First-principles data

BEEF-vdW on rev-vdW-DF2 geometries predicts that an ordered monolayer of the alkyne C10H18 (R-C≡CH → RCC* + ½ H2, R = octyl) on bare RuAl(110) (remark: not checked against measurements; r2SCAN+rVV10's magnetism here may be an artefact; a small difference, which magnifies errors) has a differential reaction energy per molecule from 3.19 to 3.99 molecules/nm² (negative = favorable) of -3.3 eV and a differential reaction energy per molecule from 3.99 to 5.32 molecules/nm² (negative = favorable) of -1.9 eV.

rev-vdW-DF2 predicts that RhCl(CO)2 adsorbed on Rh(211) precovered with 10.3 B per nm² (1.07 nm² cell) (remark: it may split as it lands) has a shortest Rh-B distance (adsorbate Rh, surface B) of 2.03 Å, a shortest bond from adsorbate Rh to surface Rh of 2.71 Å, a shortest C-Rh distance (adsorbate C, surface Rh) of 1.96 Å, a shortest Cl-Rh distance (adsorbate Cl, surface Rh) of 2.56 Å, a longest Rh–C bond in the adsorbed species of 2.08 Å and a longest C–O bond in the adsorbed species of 1.18 Å.

r2SCAN-D4/SMD//B3LYP-D4 gives the aqueous oxidation of the Si-H bond of Si(SiH3)(OH)2-H (a cluster model of silicon) by H2O2 with F⁻ (3 further explicit waters, etchant at 1 mol/L, its parts already together, multistep oxidation) (remark: this method missed its lab check; the change with temperature is unreliable) a log10 k (Eyring, per bond, k in s⁻¹, 80 °C, 1 M preassociated etchant) of -0.2.

binary-encounter-Bethe (BEB) theory on G0W0 levels//ωB97X-D3(BJ) predicts that gaseous GaMe(NiPr2) (name: (diisopropylamido)(methyl)gallium) (remark: not checked against measurements) has an electron collisional ionisation rate coefficient in a Maxwellian plasma with kT_e = 2 eV of 1.1e-15 m³/s, an electron collisional ionisation rate coefficient in a Maxwellian plasma with kT_e = 3 eV of 6.9e-15 m³/s, an electron collisional ionisation rate coefficient in a Maxwellian plasma with kT_e = 5 eV of 4e-14 m³/s and an electron collisional ionisation rate coefficient in a Maxwellian plasma with kT_e = 10 eV of 1.9e-13 m³/s.

DFT (PBEsol) gives zinc migration along a Σ5 [001](210) symmetric tilt grain boundary of bcc-Mo (remark: the same calculation in r2SCAN missed its lab check) an energy difference between substitutional Zn and the most stable state of Zn there of 0.00 eV, an E(Zn_Mo + V_Mo pair) − E(most stable Zn state there) of 0.58 eV and an energy of interstitial or interstitialcy Zn above the most favourable Zn configuration there of 1.48 eV.

HSE06 ΔSCF on r2SCAN geometries predicts that indium zinc oxide (amorphous, 2 In per 1 Zn) (defect-free quenched configuration #8) (remark: such values missed their lab check; a learned potential made the glass) has an avg. O 1s − In 3d BE separation shift (sample minus In2O3 crystal) of -0.10 eV and an avg. O 1s − Zn 2p BE separation shift (sample minus ZnO crystal) of -0.36 eV.

DFT (PBEsol) predicts that the band of the C-C stretch of CH bonded to two C (mixed with the bend of CH bonded to two C; the highest in wavenumber of 4 such; 2 modes per cell) at the reacting site after the step Si-H* + SiPh(OMe)3 → Si-SiPh(OMe)2* + MeOH on H–Si(100)(2×1) with one Si–H bond per dimer atom (1.2 nm² surface cell) (remark: not checked against measurements; the product may have lower forms; rough, from few k-points) has an absolute IR intensity A per cell (E ∥ surface, both directions summed) of 2.5 km/mol.

r2SCAN-D4//ωB97X-D3(BJ) gives the gas-phase silylation Hf(N(CH3)2)3Cp + SiH4 → Hf(N(CH3)2)3(SiH3) + CpH (remark: not checked against measurements) an enthalpy of reaction at 298 K of 158.6 kJ/mol.

HSE06 hybrid DFT gives interstitial O near the interface of amorphous HfO2 on amorphous InGa3Zn2O8 (3.4 Å into the amorphous HfO2 from interface 2, bonded to 2 Hf + 1 O at charge +2, bonded to 3 Hf at charge -2) (remark: one site in one model) a total spin magnetisation in charge state +1 of 1 Bohr magnetons, a closest-neighbor bond length of the O atom, to another O, charge state +1 of 1.287 Å, an IAO-based partial atomic charge on O at total charge +1 of -0.20 e and a highest Hirshfeld atomic spin density, on O, q = +1 of 0.45 Bohr magnetons.

RPBE//r2SCAN+rVV10 predicts that the reaction AlCl3(g) + H* → AlCl2* + HCl(g) (exchange with a surface group; the molecule's Cl atom bonds to the surface group's H atom, and the rest of the molecule stays on the surface) at a surface N adatom on H-covered GaN(0001)-2×2 with N adatoms (1.05 nm² cell) (remark: not checked against measurements; a lower path may exist; no saddle was found) has an activation energy with respect to the adsorbed reactant of 2.70 eV.

RPBE gives N diffusion along the Σ17 (410)[001] symmetric tilt grain boundary in fcc Cu (remark: the same calculation in r2SCAN missed its lab check) an activation energy for diffusion along [001] (including any defect formation energy) of 0.48 eV, an activation energy for diffusion along [1-40] (including any defect formation energy) of 1.24 eV, an activation energy in the easiest direction minus the bulk value of -0.38 eV and an activation enthalpy of s·δ·Dgb relative to volume diffusion, lowest-energy direction of -1.22 eV.

r2SCAN-D4//ωB97X-D3(BJ) predicts that the gas-phase dissociative electron attachment e⁻ + CoCp(C4H6) → Co(C4H6)⁻ + Cp (ligand: butadiene) (remark: not checked against measurements; the double hybrid and the other functionals disagree; a ground state's spin is unsure) has an Eth (thermochemical, 0 K) of 3.76 eV.

r2SCAN on HSE06 geometries predicts that a fluorine–titanium defect pair (F_O–Ti_Hf) in o-HfO2 (Pca2_1, orthorhombic) (charge -1, spin 1, on the O site with 3 Hf at a mean 2.10 Å, about C1 symmetry, nucleus: Ti with 6 O at 2.16 to 2.39 Å and 1 F at 2.20 Å, part of the defect and with the most spin) (remark: transition-metal guests' couplings missed their lab check; the electron may be partly the host's own; the orbital term is left out, and may be large; in a test radical the isotropic part was over 25% off the all-electron value) has an A_dip(⁴⁷Ti) (A∥ = A_iso + 2A_dip) of -2.19 MHz.

r2SCAN+rVV10 gives the band of the O-H stretch of weakly hydrogen-bonded OH bonded to Si (the lower in wavenumber of 2 such; 4 modes per cell) at the reacting site after the step O-SiMe3* + BCl3 → O-BCl2* + SiMe3Cl (earlier: SiMe3(NMe2) binds at O-H and loses NMe2 as HNMe2) on α-cristobalite SiO2(101) with 4.9 single silanols per nm² (1.6 nm² cell) (remark: the product may have lower forms) a d_avg of the bonds involved in the stretching mode of 0.965 Å, a longitudinal Cartesian force constant between the bonded atoms of 48.3 eV/Å² and a H···Cl/O hydrogen-bond distance of 2.48 Å.

rev-vdW-DF2 gives EtCp adsorbed on Al-terminated NiAl(100) (remark: this method missed its lab check) a formation energy with CH4(g) and H2(g) as reference states of 4.68 eV.

detailed balance with unit sticking on optB88-vdW//rev-vdW-DF2 gives the CH3OH–TiSi2(131) adsorption system (Strukturbericht C54 substrate, Si/Ti termination, Miller indices in the a < b < c setting) (remark: the same calculation in rev-vdW-DF2 missed its lab check on binding energies) a log10 of the desorption rate constant in s⁻¹ at 200 °C of 2.3, a log10 of the desorption rate constant in s⁻¹ at 300 °C of 4.6 and a log10 of the desorption rate constant in s⁻¹ at 400 °C of 6.2.

LAK with a full core hole on r2SCAN geometries gives an O atom (neighbours Ga at 1.88 Å (which has 4 O), Ga at 2.09 Å (5 O), In at 2.15 Å (5 O)) in In-Ga-Zn oxide (amorphous, 3:1:1 metal atomic ratio) (melt-quench model no. 6, without defects, 1 eV smearing, energy calibration from the experimental ZnO peak position) (remark: such values missed their lab check; a learned potential made the glass) an O K-edge onset energy (σ = 0.25 Mb) of 531.53 eV, an O K-edge XAS intensity-weighted average energy (IWAE, 528–548 eV) of 538.36 eV, an O K-edge NEXAFS peak position (1st of 3) of 533.8 eV, an E_peak (O K-edge XAS, 2nd of 3 peaks) of 538.4 eV and a position of the 3rd of 3 oxygen K-edge X-ray absorption peaks of 546.4 eV.

rev-vdW-DF2 gives the reaction Pt(MeCp)(CH3)3* → Pt(cyclo[C(CH2)CHCHCHCH])(CH3)3* + H* on Pt(111) a length of the breaking C-H bond in the transition state of 1.68 Å, a rigid-slab imaginary frequency at the first-order saddle point, given as a positive number of 419 1/cm, a net QTAIM charge on the adsorbate in the transition state of 0.44 e and a ZPE correction to Ea,fwd of -0.15 eV.

r2SCAN meta-GGA gives a gold substitutional on gallium (Au_Ga) in β-Ga2O3 (Ga site type: 6 × O at mean 2.00 Å, spin polarization 1 μB at q = +1 and 0 μB at q = 0) (remark: this method missed its lab check) an ε(0/+1) − Ev of 1.38 eV and an Ec − ε(0/+1) of 1.64 eV.

HISS predicts that a scandium–vacancy defect pair (Sc_Si–V_Si) in 4H-SiC (P6_3mc, hexagonal) (both defects at cubic (k) sites of the Si sublattice, net magnetic moment 1 μB when the charge is 0 and 2 μB when it is -1) (remark: the same atoms are lower as another defect; the spin is unsure; may be a broken-symmetry spin state) has a mass-weighted lattice relaxation ΔQ between the 0 and -1 charge states of 1.03 amu^½ Å and a ΔR_max between charge states 0 and -1 of 0.18 Å.

r2SCAN meta-GGA predicts that a nitrogen–nitrogen defect pair (N_O–N_O) in theta-Al2O3 (charge +2, at a 3-fold site of O, Ci symmetry, atom: the other of the defect's two N, with 1 N and 2 Al as neighbours) has a largest principal self-force constant with all other atoms frozen of 61.8 eV/Å², a middle eigenvalue of the on-site force-constant matrix with all other atoms held fixed of 21.3 eV/Å² and an on-site IFC (softest axis, other atoms fixed) of 10.0 eV/Å².

r2SCAN ΔSCF predicts that an O atom (neighbours In at 2.09 Å (which has 5 O), In at 2.11 Å (6 O), In at 2.27 Å (6 O), In at 2.40 Å (6 O); 2.71 Å from the defect) at interstitial H (charge -1; as H on metal; nearest metals Ga at 1.6 Å, In at 2.4 Å, In at 3.1 Å, In at 3.3 Å and Ga at 3.6 Å) in indium gallium oxide (amorphous, 3 In per 1 Ga) (remark: not checked against measurements; a learned potential made the glass; usually not the lowest form at this charge; includes a lasting rearrangement of the glass; without the cell's charged background, about 0.2 eV higher per unit of positive charge) has an O 1s core-level shift (CLS) from the mean O binding energy in the pristine film of -0.57 eV.

DFT-LDA predicts that wurtzite ZnO:Y with 8.33% cation-site substitution and 4.17% of cation sites vacant for charge compensation (0 GPa, one Zn42Y4O48 quasirandom supercell, spatially uniform +P to −P switching through P6_3/mmc) has a switched charge density along c divided by two (Ps) of 88.2 μC cm⁻².

HSE06 (relaxed in HSE06) gives interstitial H in non-crystalline In-Sb oxide of metal ratio In:Sb = 5:1 (averaged across sites) (remark: a learned potential made the glass; not checked against measurements) a lowest single-step proton hopping barrier between O atoms, charge state +1 of 0.70 eV.

r2SCAN+rVV10 predicts that parallel two-layer GaSe with the top layer sliding from BccB to CaaC over an AbbA bottom layer (compressive normal stress of 8 GPa across the layers, letters run bottom to top, capital letters denote anions) (remark: not checked against measurements) has a 2D elastic stiffness constant C12 of the monolayer of 20.4 N/m.

HSE06 hybrid DFT predicts that a Si dangling bond (backed by two Si and one O) with added H near the interface of Al-doped HfO2/SiO2 on Si(001) (0.5 Å into the Si from interface 4, the lower (001) face of Si against SiO2) (remark: one site in one model; shallow levels aren't counted; a lower structure may be missing) has a stable charge state throughout the Si band gap of 0.00 e.

HSE06 hybrid DFT predicts that Si on Zr's site next to interstitial H in monoclinic ZrO2 (P21/c) (charge 0, spin 1/2, about C1 symmetry, nucleus: O with 1 H at 1.00 Å and 3 Zr at 2.17 to 2.26 Å, 2.92 Å from the atom with the most spin) (remark: this charge is never the stable one) has a net p-electron spin within the atom's projector augmented-wave sphere of 0.068 electrons.

B3LYP-D4/C-PCM gives the first intermediate in the aqueous cleavage of the B-O bond of B(OH)2-OSi(OH)3 (a cluster model of borosilicate glass) by HF (6 further explicit waters, etchant at 1 mol/L, associative path; at this point: adduct) a boron–oxygen separation along the bond to the leaving group of 1.441 Å, a new B–F bond length of 1.469 Å and an entering group–reaction centre–leaving group bond angle of 109 °.

one-shot HSE06 on r2SCAN+rVV10 orbitals and geometries gives a freestanding (-111)-oriented monoclinic ZrO2 (P21/c) thin film with a thickness of 6 cation layers (2 Y_Zr and 1 V_O in a bare 2×1 cell of 89 Å², dopants in the first subsurface cation layer) (remark: not checked against measurements; includes a move of the O vacancy to the surface; the k-mesh can miss a band edge) an IP (surface near the dopants) of 7.28 eV, an IP (far surface) of 7.59 eV, an electron affinity Eea of the film face nearer the dopant atoms of 2.14 eV, a surface electron affinity on the side of the slab furthest from the dopant atoms of 2.45 eV and a calculated band gap (counting any surface states) of 5.14 eV.

r2SCAN meta-GGA predicts that an O atom (bonded to 4 In; 2.59 Å from the defect) at interstitial H (charge -1; as H on metal; nearest metals In at 1.9 Å, In at 2.0 Å, In at 2.9 Å, In at 3.3 Å and In at 3.4 Å) in amorphous In2O3 (remark: such values missed their lab check; a learned potential made the glass; the structure isn't a minimum in HSE06; usually not the lowest form at this charge) has a ¹⁷O quadrupole coupling constant (C_Q) of 2.57 MHz and an EFG asymmetry parameter η of 0.35.

HSE06 on r2SCAN geometries predicts that an O atom (bonded to 3 In and 1 Ga; 2.94 Å from the defect) at interstitial H (charge +1; as a hydroxyl; nearest metals Ga at 2.5 Å, In at 2.6 Å, In at 2.8 Å, In at 2.8 Å and In at 3.1 Å) in amorphous In-Ga-Zn oxide (In:Ga:Zn = 2:3:1) (remark: such values missed their lab check; a learned potential made the glass; the sign means little, as η is near 1) has a ¹⁷O quadrupole coupling constant (C_Q) of -2.66 MHz.

HSE06 hybrid DFT gives lithium at an interstitial site (Li_i) in GaAl3P4 (P-43m, cubic) (alloy with an ordered atomic arrangement) (remark: a lower state may be missing; this method missed its lab check) a highest thermodynamically stable charge state of 1 e and a lower limit of the stable charge states of 0.00 e.